Simulation summary

We ran r²SCAN on PdGeSb in P21/c and found that its formation enthalpy is -0.3 eV/atom.
We ran r²SCAN on CaCu3O(PO4)3 in No. 11 and found that its calcium electric field gradient (Vzz) is -3.59 ×10²¹ V/m², its quadrupole asymmetry parameter for calcium is 0.17, its Ca quadrupolar coupling constant CQ (absolute value) is 3.54 MHz and its highest pure quadrupole resonance frequency of calcium is 0.756 MHz.